Simulation summary

Sr₃MgSn₃ [C2/m, No. 12] by r2SCAN -> energy of formation -0.7 eV/atom
Ba₂As₃O₆Br [P2₁/m, No. 11] by r2SCAN -> energy of formation -2.0 eV/atom
Tl2CrV2Se6 [C2/m] by r2SCAN -> energy of formation -0.8 eV/atom
C₁₆H₁₄N₂OS₂ [C2, No. 5] by r2SCAN+rVV10 -> energy of formation 0.0 eV/atom
GaCrS₃ [C2/c, No. 15] by r2SCAN -> energy of formation -0.9 eV/atom
Mg2Al3Sn [R-3m] by r2SCAN -> energy of formation 0.1 eV/atom
CaZnMnF6 [P-31c] by r2SCAN+U -> energy of formation -3.2 eV/atom
NaCuCdF6 [P-31c] by r2SCAN -> energy of formation -2.3 eV/atom
Ra₂La₄CuPtO₁₀ [Cmmm, No. 65] by r2SCAN -> energy of formation -2.9 eV/atom
CaIrCuSi2 [I-4m2] by r2SCAN -> energy of formation -0.7 eV/atom
AlPSe2S2 [P1] by r2SCAN+rVV10 -> energy of formation -0.6 eV/atom
chromium(III) vanadate (CrVO₄) [P2₁, No. 4] by r2SCAN+U -> energy of formation -2.3 eV/atom
Ba₂SrSnO [Imma, No. 74] by r2SCAN+rVV10 -> energy of formation -1.7 eV/atom
RbLiNpCl6 [P-31c] by r2SCAN+rVV10 -> energy of formation -2.2 eV/atom
Y₄Mo₂Si₃C₃ [C2/c, No. 15] by r2SCAN -> energy of formation -0.6 eV/atom
TlBiCoF6 [P3] by r2SCAN+U -> energy of formation -2.3 eV/atom
RbHI [C2/m, No. 12] by r2SCAN+rVV10 -> energy of formation -1.1 eV/atom
V₃Mn₂Ni [P4/mmm, No. 123] by r2SCAN -> energy of formation -0.1 eV/atom
K₂VO₂(PO₄) [P2₁/c, No. 14] by r2SCAN -> energy of formation -2.5 eV/atom
Ta₂V₃Rh [P6₃/mmc, No. 194] by r2SCAN -> energy of formation -0.3 eV/atom
Y₆PdBi₂ [P6̄2m, No. 189] by r2SCAN+rVV10 -> energy of formation -0.7 eV/atom
CoMnCr₂O₆ [R3, No. 146] by r2SCAN+U -> energy of formation -2.0 eV/atom
MoCrNiRu [Pmmm, No. 47] by r2SCAN -> energy of formation 0.1 eV/atom
In2NpI4Br2 [C2/m] by r2SCAN+rVV10 -> energy of formation -1.0 eV/atom